{"formula": "single Pd atom on freestanding monolayer 1H-MoSe2 with one Mo and its six coordinating Se atoms removed", "xc": "rev-vdW-DF2 on r2SCAN+rVV10 geometries", "remark": "the same calculation in r2SCAN+rVV10 missed its lab check; includes a lasting relaxation of the sheet; the empty opening is metastable", "binding energy at the global-minimum site with respect to the free atom, positive if bound [eV]": 5.17, "transition-state energy relative to the isolated atom, for passage through the sheet [eV]": -4.53, "energy relative to an adatom on the pristine sheet at its deepest site [eV]": -3.00, "energy relative to an adatom on the pristine sheet at the transition state for passing through [eV]": -2.35}
{"formula": "one cadmium atom on free-standing monolayer 1H-TaS2 with one tantalum vacancy", "xc": "r2SCAN+rVV10 on rev-vdW-DF2 geometries", "remark": "this method missed its lab check; noisy, as this method makes the sheet falsely magnetic", "binding energy at the global-minimum site with respect to the free atom, positive if bound [eV]": 3.19, "energy relative to an adatom on the pristine sheet at its deepest site [eV]": -2.57}
{"formula": "Cu", "sg": "Fm-3m, No. 225", "case": "In_Cu–Pd_Cu defect pair, 108-site supercell, pair separation 3.53 Å, lattice-site separation 3.57 Å, 4 common host neighbors", "xc": "RPBE on rescaled r2SCAN geometries", "remark": "the same calculation in r2SCAN missed its lab check on indium's pairs in Cu and Ag", "E_b (positive if bound) [eV]": 0.038}
{"formula": "single Cr adatom on suspended monolayer 1H (trigonal prismatic) MoS2 with one Mo site occupied by Nb", "xc": "RPBE on r2SCAN+rVV10 geometries", "remark": "the same calculation in r2SCAN+rVV10 missed its lab check", "binding energy at the global-minimum site with respect to the free atom, positive if bound [eV]": 2.47, "transition-state energy relative to the isolated atom, for passage through the sheet [eV]": 1.35, "energy relative to an adatom on the pristine sheet at its deepest site [eV]": -1.63, "energy relative to an adatom on the pristine sheet at the transition state for passing through [eV]": 2.19}
{"formula": "Sb single atom + V_S(top) in free-standing 1T-TiS2 monolayer", "xc": "RPBE on r2SCAN+rVV10 geometries", "remark": "the same calculation in r2SCAN+rVV10 missed its lab check", "binding energy at the global-minimum site with respect to the free atom, positive if bound [eV]": 1.67, "transition-state energy relative to the isolated atom, for passage through the sheet [eV]": 1.18, "energy relative to an adatom on the pristine sheet at its deepest site [eV]": -0.48, "energy relative to an adatom on the pristine sheet at the transition state for passing through [eV]": 2.37}
{"formula": "Ru/1H-TaS2 free-standing monolayer with one S2 double vacancy, both S atoms of a column removed (one Ru atom)", "xc": "rev-vdW-DF2", "remark": "the same calculation in r2SCAN+rVV10 missed its lab check", "binding energy at the global-minimum site with respect to the free atom, positive if bound [eV]": 7.36, "transition-state energy relative to the isolated atom, for passage through the sheet [eV]": -5.27, "adsorption energy at the most stable site relative to bulk Ru, negative if more stable than the bulk [eV]": -0.20, "transition-state energy for passing through the sheet, relative to bulk Ru [eV]": 1.89, "energy relative to an adatom on the pristine sheet at its deepest site [eV]": -2.06, "energy relative to an adatom on the pristine sheet at the transition state for passing through [eV]": 0.03}
{"formula": "one ruthenium atom on an unsupported, defect-free monolayer of 1T-HfSe2", "xc": "RPBE on r2SCAN+rVV10 geometries", "remark": "the same calculation in r2SCAN+rVV10 missed its lab check; may not be converged", "binding energy at the global-minimum site with respect to the free atom, positive if bound [eV]": 3.87, "transition-state energy relative to the isolated atom, for passage through the sheet [eV]": -2.36}
{"formula": "single Au atom on Se-deficient freestanding monolayer GaSe, one Se atom removed from the top surface", "xc": "rev-vdW-DF2 on r2SCAN+rVV10 geometries", "remark": "the same calculation in r2SCAN+rVV10 missed its lab check", "binding energy at the global-minimum site with respect to the free atom, positive if bound [eV]": 3.08, "energy relative to an adatom on the pristine sheet at its deepest site [eV]": -2.20}